DFT results

We ran HSE06-D3(BJ)//r2SCAN+rVV10 on (cyclopentadienyl)trimethoxohafnium adsorbed on a full inhibitor layer of acetic acid (bound by AcOH + OH* → C2H3O2* + H2O; 6.7 per nm²) on amorphous HfO₂ with 6.7×10¹⁴ OH/cm² (1.19 nm² periodic slab model) (remark: not checked against measurements; one patch of a glass that a learned potential made) and found that its molecular adsorption energy, E(surface + molecule) − E(surface) − E(molecule) is -0.85 eV.
When MoCl5 adsorbed on a full inhibitor layer of phenol (bound by phenol → C6H5O* + ½ H2; 5.6 per nm²) on TiN(100) (clean surface) (1.78 nm² periodic slab model) is calculated with transition-state theory on optB88-vdW//r2SCAN+rVV10 (remark: not checked against measurements; its electronic state is in doubt; the adsorbed precursor is ionized, so this holds only at about one per cell; with estimated vibrations), the Arrhenius Ea for molecular desorption at 400 °C is 1.14 eV, the log10 of the molecular desorption rate constant in s⁻¹ at 250 °C is 5.8, the log10 of the molecular desorption rate constant in s⁻¹ at 400 °C is 8.3 and the log10 of the molecular desorption rate constant in s⁻¹ at 550 °C is 9.9.
We ran HSE06-D3(BJ)//r2SCAN+rVV10 on the reaction MoO2Br* + H2 → MoHOBr(OH)* on MoO₂Br₂-reacted amorphous WO₃ (4.1 OH/nm², tungsten native-oxide model), i.e. after O-H* + MoO₂Br₂ → O-MoO₂Br* + HBr (1.46 nm² periodic slab model) (remark: not checked against measurements; one patch of a glass that a learned potential made) and found that its activation barrier from the adsorbed state is 1.44 eV, its transition-state energy relative to the separated reactants is 1.30 eV and its reaction energy to the adsorbed products, relative to the separated reactants is 0.06 eV.
When the reaction C4H4N* + H2 → pyrrole + H* at a full inhibitor layer of pyrrole (bound by pyrrole → C4H4N* + ½ H2; 4.7 per nm²) on bare W(110) surface (1.48 nm² supercell, gas pressure 10 Pa) is calculated with transition-state theory on rev-vdW-DF2//r2SCAN+rVV10 (remark: r2SCAN+rVV10 missed its lab check on layers' densities and losses; a barrierless path may exist; a lower path may exist; the saddle may be that of another motion), the Arrhenius Ea of the reaction from the adsorbed state at 250 °C is 1.03 eV, the log10 of the first-order rate constant for reaction of the adsorbed species, in s⁻¹, at 250 °C is 3.9, the log10 of the backward rate constant (s⁻¹) at 250 °C is -4.3 and the log10 of the reaction probability per impingement at T = 250 °C is -10.9.
We ran HSE06-D3(BJ)//r2SCAN+rVV10 on the reaction O-[C10H23Si]* + HfCp(NMe2)3 → O-Hf(C5H5)(NMe2)2* + [C10H23Si]NMe2 (HfCp(NMe2)3 = (cyclopentadienyl)tris(dimethylamido)hafnium) at a full inhibitor layer of (dimethylamino)dimethyl(octyl)silane (bound by SiMe2(nOct)(NMe2) + H* → SiC10H23* + C2H7N; 2.8 per nm²) on amorphous SiO2 with 4.1 OH per nm² (1.45 nm² cell) (remark: not checked against measurements; a spectator ligand has slipped on or left its metal; one patch of a glass that a learned potential made; the slab has a lower form) and found that its reaction energy to the adsorbed products, relative to the separated reactants is 2.33 eV.
When the reaction [C4H9S]* + Al(iBu)3 → iBu* + [C4H9S]Al(iBu)2 (Al(iBu)3 = triisobutylaluminium) at a full inhibitor layer of butanethiol (bound by BuSH → C4H9S* + ½ H2; 5.7 per nm²), less one molecule per cell, on bare Ru(0001) (1.57 nm² cell, gas at 10 Pa) is calculated with transition-state theory on r2SCAN+rVV10 (remark: not checked against measurements; a higher saddle may lie on the way; an inhibitor lifts off the surface, over an unknown barrier; an unconfirmed saddle; the separated products may be too high; with estimated vibrations), the log10(net TOF / s⁻¹) at 150 °C, without competing reactions is -17.1, the log10(net TOF / s⁻¹) at 250 °C, without competing reactions is -14.3 and the log10(net TOF / s⁻¹) at 350 °C, without competing reactions is -12.4.
We ran transition-state theory on rev-vdW-DF2//r2SCAN+rVV10 on the reaction Ru(tmm)(CO)3 → Ru(tmm)(CO)2* + CO (Ru(tmm)(CO)3 = tricarbonyl(trimethylenemethane)ruthenium) at a full inhibitor layer of aniline (bound by aniline → aniline*; 0.9 per nm²) on amorphous Al2O3 with 7.2 F per nm² (1.11 nm² cell, gas at 10 Pa) (remark: not checked against measurements; an unconfirmed saddle; one patch of a glass that a learned potential made; the slab has a lower form; with estimated vibrations) and found that its Arrhenius Ea of the reaction from the adsorbed state at 250 °C is 1.77 eV, its log10 of the first-order rate constant for reaction of the adsorbed species, in s⁻¹, at 250 °C is -4.3, its log10 of the backward rate constant (s⁻¹) at 250 °C is 10.4 and its log10 of the reaction probability per impingement at T = 250 °C is -17.6.
We ran transition-state theory on r2SCAN+rVV10 on the reaction Hf(NMe2)4 → Hf(NMe2)3* + NMe2* (Hf(NMe2)4 = tetrakis(dimethylamido)hafnium) at a full inhibitor layer of butanethiol (bound by BuSH → C4H9S* + ½ H2; 5.9 per nm²), less one molecule per cell, on bare Cu(100) surface (1.01 nm² supercell, gas pressure 10 Pa) (remark: not checked against measurements; a surface atom is drawn up, over an unknown barrier; from a constrained structure, not a true saddle; its electronic state is in doubt; the reference layer relaxed to a lower form; with estimated vibrations) and found that its log₁₀ of the Arrhenius prefactor for the surface reaction starting from the adsorbed state, in s⁻¹, at 250 °C is 9.9 and its log10 of the first-order rate constant for reaction of the adsorbed species, in s⁻¹, at 250 °C is -33.4.